Computed values

Task: estimate the HSE06 result for a neutral S interstitial in ordered Cd0.5Zn0.5S0.75Se0.25 (space group Fmm2) (32-atom supercell, elemental reference states).
Answer: defect formation energy 1.58 eV